DFT results

Calculations on ordered Mg₀.₁₂₅Cd₀.₅Zn₀.₃₇₅O in Pm, No. 6 (+1.2% [001] uniaxial strain) with revTPSS (remark: doubtful: the gap is so narrow that the bands may be inverted) yield an effective mass of electrons of 0.07 mₑ.
Calculations on Hf2ZrTiS8 in P2/m (+1.12% shear strain between [010] and [001]) with PBE+D3(BJ) (remark: doubtful) yield an effective mass of electrons of 0.59 mₑ.
Calculations on ordered PbS₀.₂₅Se₀.₇₅ in Pmm2, No. 25 with vdW-DF2 yield an effective mass of electrons of 0.16 mₑ.
With GLLB-SC, we obtain for an atomically thin sheet of GaIn₂Se₃ an effective mass of electrons of 0.20 mₑ.
With PBE+D4, we obtain for ordered BaAl₂As₀.₅P₁.₅ in P2₁, No. 4 (-1.5% [100] uniaxial strain) (remark: doubtful: the k-points may have missed a band edge, or a crossing of bands) an effective mass of electrons of 0.50 mₑ.
Calculations on ordered Sn₀.₁₂₅Si₀.₈₇₅C in P3m1, No. 156 with DFT (PBE) yield an effective mass of electrons of 0.39 mₑ.
Calculations on GeSi₂ in Cm, No. 8 (+0.75% [001] uniaxial strain) with DFT (PBE) yield an effective mass of electrons of 0.29 mₑ.
Calculations on rhombohedral Al₄C₃ with DFT (PBE) yield an effective mass of electrons of 0.35 mₑ.
Calculations on As₂Cl₂Na₃V in Fmm2, No. 42 (2 GPa) with SCAN yield an effective mass of electrons of 0.98 mₑ.
Calculations on BaAg2SnS4 in I222 with revPBE yield an effective mass of electrons of 0.35 mₑ.
Calculations on SeTeW in P-6m2, No. 187 ((0001) biaxial strain, ε = -1.5%) with rev-vdW-DF2 (remark: doubtful) yield an effective mass of electrons of 0.48 mₑ.
Calculations on Ge₃N₈Zr₃ in C2, No. 5 ((100) biaxial strain, ε = -0.5%) with r2SCAN meta-GGA yield an effective mass of electrons of 0.71 mₑ.
Experimentally, N4Si3 (amorphous) has an electron mass of 0.5 m_e (film, approximate value). With DFT-LDA, we obtain for alpha-N₄Si₃ ((0001) biaxial strain, ε = +2.4%) an effective mass of electrons of 0.74 mₑ.
Calculations on ordered ZnS₀.₇₅Te₀.₂₅ in Cm, No. 8 (8 GPa) with GLLB-SC yield an effective mass of electrons of 0.21 mₑ.
With DFT (PBEsol), we obtain for O₈Sr₂TeW in I-4, No. 82 an effective mass of electrons of 0.97 mₑ.
Experiment gives unstrained ZnS (phase not stated) an electron mass of 0.27 m_e (300 K, zincblende and wurtzite not distinguished). With mBJ, we obtain for 15R-ZnS in R3m (-1.2% uniaxial strain along [11-20]) an effective mass of electrons of 0.27 mₑ.